DFT results

| formula | space group | theory | remark | La2Pd4AgGa3–La2Pt4AgGa3 mixing energy (P-4m2 endmembers as reference) [meV/atom] |
|---|---|---|---|---|
| La2Pd3PtAgGa3 | Cm | DFT (r2SCAN) | doubtful: it includes the strain energy of another functional's geometry | -4.247 |